Calculated properties

| Formula | Case | Functional | Remark | Lowest stable charge [e] |
|---|---|---|---|---|
| rhombohedral YOF | Mo substitutional on Y (MoY) | r2SCAN with HSE06 band edges | a charge may not be stable; the carriers may be the host's own | -3 |